DFT results

We ran DFT (PBEsol) on Mg replacing Sc at the Σ11(113)[1-10] symmetric tilt GB of L1_2-Al3Sc (1.11 nm² per solute atom) (remark: not checked against measurements) and found that its segregation energy from a substitutional site in bulk Al3Sc (negative if bound) (most stable site) is -0.66 eV. When Cu substituting for Al at the coincidence interface of Al3Sc(111) with Si-terminated 3C-SiC(111) (one solute atom per 1.16 nm², matched at 4:13 surface cells, rotated by 13.9°, SiC strained by 4.1% and 4.1%) is calculated with RPBE (remark: not checked against measurements; an idealized interface, with no sites tried inside the SiC), the segregation energy from a substitutional site in bulk Al3Sc (negative if bound) (most stable site) is 0.04 eV.